{"formula": "LiMgPdSn-type FeCoRuSi(331) slab", "xc": "r2SCAN+rVV10", "γ_surf [J/m2]": 2.85}
{"formula": "CuSnCl3", "sg": "R-3c", "case": "(10-17) surface", "xc": "r2SCAN+rVV10", "γ_surf [J/m2]": 0.25}
{"formula": "orthorhombic Th₄AuAs₃(101) slab", "sg": "Cmcm", "xc": "r2SCAN+rVV10", "γ_surf [J/m2]": 1.11}
{"formula": "Co2Ni2PdAs", "sg": "Cmcm", "case": "(010) surface", "xc": "DFT (r2SCAN)", "γ_surf [J/m2]": 0.88}
{"formula": "monoclinic K₂AsSe₃(110) slab", "sg": "C2/m", "xc": "r2SCAN+rVV10", "γ_surf [J/m2]": 0.20}
{"formula": "Nb3In", "sg": "Pm-3n", "case": "(221) surface", "xc": "DFT (r2SCAN)", "γ_surf [J/m2]": 2.08}
{"formula": "tetragonal Ti₆Al₂N(110) slab", "sg": "I4/mmm", "xc": "DFT (r2SCAN)", "γ_surf [J/m2]": 1.92}
{"formula": "tetragonal Ti₄O₄N(130) slab", "sg": "I4/m", "xc": "DFT (r2SCAN)", "γ_surf [J/m2]": 1.41}
{"formula": "AsTeBr", "sg": "F-43m", "case": "(110) surface", "xc": "r2SCAN+rVV10", "remark": "perhaps lowered by a distortion", "γ_surf [J/m2]": 0.33}
{"formula": "hexagonal NaHgP(112̄4) slab", "sg": "P6₃/mmc", "xc": "DFT (r2SCAN)", "γ_surf [J/m2]": 0.41}
{"formula": "BaSbTe3", "sg": "P212121", "case": "(100) surface", "xc": "DFT (r2SCAN)", "γ_surf [J/m2]": 0.33}
{"formula": "hexagonal ScCrS₃(213̄0) slab", "sg": "P6₃22", "xc": "DFT (r2SCAN)", "γ_surf [J/m2]": 0.85}
{"formula": "monoclinic Na₃VH₆(101) slab", "sg": "P2₁/c", "xc": "r2SCAN+rVV10", "γ_surf [J/m2]": 0.42}
{"formula": "Fe2CoNi2Pt", "sg": "P4/mmm", "case": "(102) surface", "xc": "DFT (r2SCAN)", "γ_surf [J/m2]": 2.16}
{"formula": "tetragonal Co₂Pd₄P(113) slab", "sg": "P4/mmm", "xc": "DFT (r2SCAN)", "γ_surf [J/m2]": 1.53}
{"formula": "alpha-TeO2", "sg": "P41212", "case": "(201) surface", "xc": "r2SCAN+rVV10", "γ_surf [J/m2]": 0.66}
{"formula": "MnGaSi", "sg": "Pnma", "case": "(203) surface, no spin", "xc": "DFT (r2SCAN)", "γ_surf [J/m2]": 1.93}
{"formula": "orthorhombic Mn₂Fe₂AlB₄(010) slab", "sg": "Immm", "xc": "DFT-PBEsol", "γ_surf [J/m2]": 2.43}
{"formula": "hexagonal DyPtAu(101̄1) slab", "sg": "P6̄2m", "xc": "DFT (r2SCAN)", "γ_surf [J/m2]": 1.24}
{"formula": "tetragonal Al₂VO₄(001) slab", "sg": "P4₁22", "xc": "r2SCAN+U", "remark": "may be polar", "γ_surf [J/m2]": 1.90}
{"formula": "trigonal Zn₆In₃GaAl₂S₁₅(101̄0) slab", "sg": "P31m", "xc": "r2SCAN+rVV10", "γ_surf [J/m2]": 0.68}
{"formula": "trigonal Hf₂VRu₃(101̄3) slab", "sg": "P3̄m1", "xc": "DFT (r2SCAN)", "γ_surf [J/m2]": 2.52}
{"formula": "cubic Li₂CdGe(110) slab", "sg": "F4̄3m", "xc": "r2SCAN+D4", "γ_surf [J/m2]": 0.69}
{"formula": "monoclinic BaSb₂Te₄(001) slab", "sg": "P2₁/c", "xc": "DFT (r2SCAN)", "γ_surf [J/m2]": 0.26}